Calculated properties

At the mBJ level, wolframite-type InVO4 (P2/c) (+2% biaxial strain in the (100) plane) shows a hole conductivity effective mass (directional harmonic mean) of 1.621 mₑ.

At the PBEsol level, LiSeAsS (Cm) (+1% (100) biaxial strain) shows a hole conductivity effective mass (directional harmonic mean) of 0.226 mₑ and a median photon energy hν for optical transitions of 1.165 eV.

At the GLLB-SC level, a 2D sheet of GaInSSe (in-plane ε_xx = ε_yy = -0.75%) shows a hole conductivity effective mass (directional harmonic mean) of 0.752 mₑ.

According to r²SCAN+D3(BJ), C15H15N3O2 (P-1) (at 4 GPa) has a hole conductivity effective mass (directional harmonic mean) of 2.179 mₑ.

According to rVV10, C₈H₆O₂ (P2₁/c) (remark: doubtful) has a hole conductivity effective mass (directional harmonic mean) of 3.721 mₑ.

At the BLYP level, Cd₃PbSeTe₃ (R3m) shows a hole conductivity effective mass (directional harmonic mean) of 1.702 mₑ.

At the HSE06+D3 level, C₁₂H₁₈Cd₂Cl₄N₆Se₂ (P1̄) (remark: doubtful) shows a hole conductivity effective mass (directional harmonic mean) of 2.935 mₑ.

At the GLLB-SC level, a sheet of InSe shows a hole conductivity effective mass (directional harmonic mean) of 4.047 mₑ.